Crystal  Symmetry  Case  Functional  Remark  Surface energy [J/m²]
Ta2Mo3(1 1 0) surface  P4/mmm  9.0 Å film  EAM (force field)  -  2.15
Cs2AgCuBr6  I4/mmm  (100) surface, 11.1 Å film  SOGGA  doubtful: it includes the strain energy of another functional's geometry  0.14
BaSbAsO6(11-20) surface  P312  10.3 Å film  r2SCAN  -  0.91
NbCoGe(0 1 0) surface  Pnma  5.6 Å film  PBEsol  -  2.81
RbNa2TaSe4(1 0 0) surface  I-42m  11.3 Å film  r2SCAN  -  0.23
Pt2Si3(10-10) surface  P63/mmc  6.8 Å film  LDA  doubtful: it includes the strain energy of another functional's geometry  2.13
V3W6Cr2(1 1 0) surface  C2/m  12.7 Å film  r2SCAN  -  3.53
TiTa2Te4(1 1 0) surface  C2/m  3.5 Å film  r2SCAN  doubtful: it includes the strain energy of another functional's geometry  0.65
EuIr2Si2(1 0 0) surface  I4/mmm  4.1 Å film  HSE06  doubtful: it includes the strain energy of another functional's geometry  1.91
Ba3As  R-3m  (11-20) surface, 9.2 Å film  r2SCAN  -  0.43
TiWNi2Si2  P21/m  (010) surface, 3.6 Å film  LDA  doubtful: it includes the strain energy of another functional's geometry  2.73
TiNb2Ru3(10-10) surface  P-3m1  11.4 Å film  r2SCAN  -  2.36
NbO-type tungsten mononitride(1 1 0) surface  -  3.9 Å film  PET-OMat-S (machine-learned potential)  -  3.25
NiTe  R3m  (11-20) surface, 20.7 Å film  PET-OMat-S (machine-learned potential)  -  0.43
BaCa2Mg2In2(11-20) surface  R-3m  10.2 Å film  HSE06  doubtful: it includes the strain energy of another functional's geometry  0.70
CoNi3Cu3(11-20) surface  R3m  6.2 Å film  SevenNet-0 (machine-learned potential)  -  1.75
Cd4ZnS5  R3m  (11-20) surface, 4.0 Å film  HSE06  -  0.31
V5Se4(1 0 1) surface  I4/m  9.2 Å film  MACE-MPA-0 (machine-learned potential)  -  1.03
ordered Hg0.4Zn0.6Te(11-20) surface  R3m  4.4 Å film  PBEsol  -  0.20
pyrite-type ruthenium disulfide(1 1 0) surface  Pa-3  7.9 Å film  PBEsol  -  2.11
K2Pd3Te4(0 0 1) surface  Fmmm  6.7 Å film  r2SCAN+SOC  doubtful: it includes the strain energy of another functional's geometry  0.09
InSbSnS(11-20) surface  R3m  7.1 Å film  r2SCAN+rVV10  -  0.38
padmaite (PdBiSe)  -  (0 0 1) facet, 9.6 Å film  PBEsol  -  0.57
Ti4AuZn(1 1 0) surface  P4/mmm  4.2 Å film  BLYP  doubtful: it includes the strain energy of another functional's geometry  1.55